Simulation summary

formula	symmetry	method	result
CsNaAg2Cl4	I222, no. 23	r2SCAN+rVV10	formation energy -1.40 eV per atom
Pd2Pt3Ga2	C2/m, no. 12	r²SCAN	nearest neighbours (Pd–Ga) 2.55 Å; nearest neighbours (Pt–Ga) 2.55 Å
K2Ag2Au	Immm, no. 71	r²SCAN	interband ε2 (3 eV) 2.9; interband ε2 (5 eV) 2.8
EuTl3	Pm-3m	r²SCAN	mean Bader basin volume (Eu) 21.6 Å³; mean Bader basin volume (Tl) 30.9 Å³